Ga2Al2Te3Se3 in Cm / rVV10 / E_form: -0.47 eV per atom
GeBiF₅ in C2/c / DFT-PBEsol / E_form: -2.21 eV per atom
intermetallic TiNiAl₄ in Amm2 / DFT (r2SCAN) / E_form: -0.40 eV per atom
potassium rhodium oxide (KRhO₂) in P6₃/mmc / DFT-PBEsol / E_form: -1.09 eV per atom
NaLiCdSnTe4 in I-4 / rVV10 / E_form: -0.51 eV per atom
intermetallic Zr₃CoNi₂Zn₃ in P-62m / BEEF-vdW / E_form: -0.36 eV per atom
Cd3BiClI2 in Pm / AM05 / E_form: -0.49 eV per atom
potassium scandium manganese chloride (KScMnCl₆) in P312 / DFT (LDA) (remark: doubtful: it includes the strain energy of another functional's geometry) / E_form: -1.97 eV per atom
L12 Pt3Ti in Pm-3m / DFT-PBEsol / E_form: -0.88 eV per atom
lanthanum lutetium scandium oxide (La₂LuScO₆) in P2₁/c / MACE-MPA-0+D3(BJ) (machine-learned potential) / E_form: -3.81 eV per atom
intermetallic TiPd₆In in P4/mmm / DFT-PBEsol / E_form: -0.60 eV per atom
intermetallic NbPtNi₄ in F-43m / DFT (r2SCAN) / E_form: -0.36 eV per atom
manganese rhodium bismuth antimonide (Mn₄Rh₄BiSb₃) in P-43m / TM (remark: doubtful: it includes the strain energy of another functional's geometry) / E_form: -0.19 eV per atom
magnesium gold selenide (MgAu₂Se₄) in I4₁/a / PET-OMat-S (machine-learned potential) / E_form: -0.37 eV per atom
intermetallic AgYZn₄ in P6/mmm / hybrid DFT (HSE06) / E_form: -0.27 eV per atom
ScAt3 in Cmcm / r²SCAN+D3(BJ) / E_form: -1.39 eV per atom
Nb₂MoTaTi₂C₆ in C2 / DFT (LDA) (remark: doubtful: it includes the strain energy of another functional's geometry) / E_form: -0.66 eV per atom
titanium tin tantalum sulfide (TiSnTaS₆) in P3m1 / hybrid DFT (HSE06) (remark: doubtful: it includes the strain energy of another functional's geometry) / E_form: -0.97 eV per atom
vanadium ruthenium fluoride (VRuF₆) in R-3 / DFT-PBEsol / E_form: -2.20 eV per atom
Ga2AlPAs2 in P3m1 / WC (remark: doubtful: it includes the strain energy of another functional's geometry) / E_form: -0.39 eV per atom
Cu3Au-type Pd₃Mn / DFT (r2SCAN) / E_form: -0.37 eV per atom
sodium calcium zinc fluoride (Na₂CaZnF₆) in Fm-3m / DFT-PBEsol / E_form: -2.84 eV per atom
In3GaTe10 in Cm / r²SCAN+D3(BJ) / E_form: -0.30 eV per atom
intermetallic CrPt₄ in I4/m / DFT (r2SCAN) (remark: not the ground state) / E_form: -0.20 eV per atom